formula, space group, functional, remark, top optical phonon [cm-1]
tetragonal lithium tetraiodoaluminate, "P-4m2, No. 115", PBE+D3(BJ), without LO-TO splitting, 323